When In7GaAs5Sb3 [R3m] is calculated with PET-MAD-S 1.6 (machine-learned potential), the G_H is 23.87 GPa, the Young's modulus E in the Hill approximation is 61.91 GPa, the elastic tensor component C11 is 86.77 GPa, the elastic tensor component C12 is 34.77 GPa, the elastic tensor component C13 is 29.08 GPa and the elastic tensor component C33 is 97.43 GPa. We ran MVS on V3In2 [R-3m] (at 2 GPa) and found that its DOS within ~0.2 eV of E_F is 0.787 states/eV per atom. We ran SCAN on Ta4FeP [P4/mcc] (-2.4% biaxial strain in the (001) plane) and found that its DOS within ~0.4 eV of E_F is 0.758 states/eV per atom. We ran PBEsol on tetragonal Nb8Si [I4/mmm] and found that its DOS within ~0.2 eV of E_F is 0.950 states/eV per atom. We ran MACE-MPA-0 (machine-learned potential) on Ti2Ag3Al3 [Pmmm] and found that its G_H is 53.80 GPa, its Young's modulus E in the Hill approximation is 137.9 GPa, its ν (Hill average) is 0.282, its longitudinal acoustic velocity (polycrystalline average) is 5.313 km s⁻¹, its transverse acoustic velocity v_T in polycrystalline form is 2.928 km s⁻¹ and its Θ_D (elastic) is 381.2 K. When trigonal Mn3NbIn8 [P3m1] (10 GPa) is calculated with r2SCAN, the magnetic moment per atom is 0.95 μB/atom. We ran r2SCAN on tetragonal Au4MnTe4 [I-42m] and found that its magnetic moment per atom is 0.45 μB/atom. We ran LDA on hexagonal NaAuSe [P6_3/mmc] and found that its V/N is 21.5 Å³/atom. We ran v2-sregTM on rhombohedral NbSnPtTe6 [R3] ((0001) in-plane biaxial strain of +1%) (remark: doubtful) and found that its DOS within ~0.2 eV of E_F is 0.463 states/eV per atom. When Ir4CoAl5 [P4/mmm] is calculated with mBEEF, the DOS within ~0.2 eV of E_F is 0.184 states/eV per atom, the spin polarization near E_F is 37.95 % and the maximum site-projected spin moment is 0.772 μ_B. We ran vdW-DF-C09 on tetragonal ordered Hf0.75Zr0.25O2 [P-4m2] (-3% (001) biaxial strain, out-of-plane dimension fixed) and found that its hole eff. mass (directional harmonic avg.) is 1.116 m_0. We ran PET-OMat-S+D3(BJ) (machine-learned potential) on tetragonal SrMoS4 [I4_1/amd] ((001) in-plane biaxial strain of +1.5%) and found that its strain-induced change in total energy is 2.251 meV per atom and its average in-plane stress (tensile positive) is 0.815 GPa. We ran r2SCAN on trigonal Al2Ga2P3As [P3m1] and found that its optical transition energy (median) is 4.967 eV. We ran HSE06 on orthorhombic La3ScBiSb3 [Amm2] (fixed La3YBiSb3 cell) and found that its theoretical bandgap energy is 0.00 eV. When orthorhombic V2Fe3Sn3 [Pmmm] is calculated with SevenNet-0 (machine-learned potential) (remark: without LO-TO splitting), the highest phonon wavenumber at q = 0 (without LO–TO splitting) is 229 1/cm. We ran rev-vdW-DF2 on tetragonal CuGeOS [P4/nmm] and found that its V/N is 17.9 Å³/atom. When trigonal IrCo4Ag [P3m1] is calculated with r2SCAN, the elastic tensor component C13 is 123.2 GPa, the elastic tensor component C33 is 310.5 GPa, the elastic tensor component C44 is 47.38 GPa, the maximum site-projected spin moment is 2.007 μ_B, the ν (Hill average) is 0.362 and the longitudinal acoustic velocity (polycrystalline average) is 4.933 km s⁻¹. We ran MS0 on hexagonal Ti5Mo [P6/mmm] and found that its V/N is 16.6 Å³/atom. We ran TASK on monoclinic Y2GaAlN4 [C2/m] (-1% uniaxial strain parallel to [010]) and found that its theoretical smallest valence-to-conduction band gap at the same k-point is 2.663 eV. We ran r2SCAN+rVV10 on orthorhombic SiTe [Cmc2_1] (Cmc2₁ starting structure) and found that its bulk modulus K is 28 GPa. We ran r2SCAN on monoclinic Cd3S2Te [Cm] (ordered variant in P1) and found that its formation enthalpy is -0.68 eV/atom. We ran HSE06 on triclinic ordered PbS0.5Te0.5 [P-1] and found that its V/N is 30.3 Å³/atom. When tetragonal ordered TaW0.5Mo2.5 [I4/mmm] is calculated with r2SCAN, the calculated density is 13.16 g/cm3, the average distance from each atom to its closest neighbor is 2.748 angstrom, the length of lattice vector a is 4.501 angstrom, the c-axis lattice parameter is 12.77 angstrom and the ⟨d⟩ from the W site to its 8 NNs is 2.739 angstrom. We ran PBEsol on cubic AgSbF6 [Fm-3m] and found that its lowest ω_opt(Γ) (< 0 if imaginary) is -25.62 1/cm.